Simulation summary

gas-phase reaction CuCl(CNMe) → CuCl + CNMe, CNMe: methyl isocyanide | PBE0-D3(BJ) | interatomic distance from copper to the carbon atom of the leaving ligand in the reactant: 1.803 Å | total Wiberg-Mayer bond order to the leaving ligand: 0.59 | relaxed bond force constant k_relaxed for the bond that dissociates: 244 N/m | QTAIM charge of the leaving ligand in the reactant: 0.07 e | non-ZPE-corrected dissociation energy to fragments in their unrelaxed geometries: 228 kJ/mol
gas-phase reaction CuEt → Cu + Et | PBE0-D3(BJ) | interatomic distance from copper to the carbon atom of the leaving ligand in the reactant: 1.891 Å | total Wiberg-Mayer bond order to the leaving ligand: 0.92 | relaxed bond force constant k_relaxed for the bond that dissociates: 203 N/m | QTAIM charge of the leaving ligand in the reactant: -0.21 e | non-ZPE-corrected dissociation energy to fragments in their unrelaxed geometries: 239 kJ/mol
gas-phase reaction CuMe → Cu + Me | PBE0-D3(BJ) | interatomic distance from copper to the carbon atom of the leaving ligand in the reactant: 1.876 Å | total Wiberg-Mayer bond order to the leaving ligand: 0.94 | relaxed bond force constant k_relaxed for the bond that dissociates: 216 N/m | QTAIM charge of the leaving ligand in the reactant: -0.24 e | non-ZPE-corrected dissociation energy to fragments in their unrelaxed geometries: 263 kJ/mol
gas-phase reaction CuCp(C2Me2) → CuCp + butyne, C2Me2: 2-butyne, butyne: 2-butyne | PBE0-D3(BJ) | interatomic distance from copper to the carbon atom of the leaving ligand in the reactant: 1.958 Å | total Wiberg-Mayer bond order to the leaving ligand: 0.70 | QTAIM charge of the leaving ligand in the reactant: -0.03 e | non-ZPE-corrected dissociation energy to fragments in their unrelaxed geometries: 216 kJ/mol